When In7Pb2 (P-31m) is calculated with PBEsol, the lattice constant a is 5.875 Å, the lattice constant c is 8.037 Å, the density is 8.419 g/cm³ and the mean distance to the nearest neighbour is 3.286 Å. When CdNa$_{2}$S$_{2}$ (P3m1) is calculated with PBEsol (remark: doubtful), the mean electronic relative permittivity is 5.333, the mean lattice thermal conductivity at 300 K is 1.587 W/(m K), the lattice thermal conductivity across the c axis at 300 K is 1.849 W/(m K), the lattice thermal conductivity along the c axis at 300 K is 1.063 W/(m K), the mean lattice thermal conductivity at 300 K with a single isotope of each element is 1.595 W/(m K) and the long-wavelength refractive index (mean over directions) is 2.309. We ran TM on BiCo$_{2}$K$_{3}$O$_{6}$ (C2/m) (remark: not the ground state) and found that its net magnetic moment is 0.5 μB/atom. When Ga$_{2}$Al$_{3}$Sb$_{2}$As$_{3}$ (Cm) ((001) plane strained biaxially by -1%) is calculated with HSE06, the longest distance from Ga to its first shell of neighbours is 2.625 Å and the strain normal to the (001) plane is 0.745 %.